First-principles data

A neutral native O interstitial (O_i) in CdTiTeO6 (P312, no. 149) (27-atom cell, from the pure elements) was studied in r2SCAN, where its defect formation enthalpy ΔH_f equals 1.9 eV.
Within SOGGA11, a neutral native Sn interstitial (Sn_i) in Y3Pt12Sn (P4/mmm, no. 123) (32-atom cell, from the pure elements) (remark: doubtful: it includes the strain energy of another functional's geometry) is found to have a defect formation enthalpy ΔH_f of 2.2 eV.